- Si3N4(0001) (β phase, OH: 6.0 nm⁻², NH: 6.0 nm⁻²), N atom (in C12H33HfN4; bonded to H, 2 C and Hf) of reacted Hf(NEtMe)4 (turned into C12H33HfN4 (with H from the slab, on O)), at a coverage of 0.67/nm²: r2SCAN+rVV10 (remark: the surface is metastable, as it has a lower form; other products may be lower) nitrogen–hydrogen bond length 1.02 Å, shortest N-C bond distance 1.48 Å, longest N–C bond length 1.49 Å, nitrogen–hafnium bond length 2.40 Å, z coordinate relative to the highest non-hydrogen atom of the slab without adsorbate 1.8 Å